amorphous HfO2 on amorphous InGaZnO4, Hf atom (bonded to 5 O at 1.98 to 2.17 Å and 1 F at 2.72 Å; bonded to the added F; 0.9 Å into the amorphous HfO2 from the interface) at an O vacancy with added F (charge +1; 0.9 Å into the amorphous InGaZnO4 from the interface) in a stack
functional: PBEsol ΔSCF on HSE06 geometries
remark: atoms' shifts narrowly missed their lab check; one small model of the interface; includes a wider rearrangement of the stack; the frozen core made Hf's shifts 21% too large in test molecules
defect-induced shift in the Hf 4f binding energy of the same atom: -0.29 eV
Hf 4f initial-state shift referenced to the same atom without the defect: -0.39 eV
contribution of final-state screening to the hafnium 4f XPS shift compared with the same atom without the defect: 0.10 eV

non-crystalline HfO<sub>2</sub> on top of a single WS<sub>2</sub> monolayer, Hf atom (bonded to 5 O at 1.92 to 2.17 Å; 2.3 Å from the defect's centre; 6.7 Å into the amorphous HfO2 from the interface) at an O vacancy (charge 0; 5.2 Å into the amorphous HfO2 from the interface) in a stack
functional: HSE06 ΔSCF on HSE06+D3(BJ) geometries
remark: atoms' shifts narrowly missed their lab check; one small model of the interface; the frozen core made Hf's shifts 21% too large in test molecules
defect-induced shift in the Hf 4f binding energy of the same atom: -0.60 eV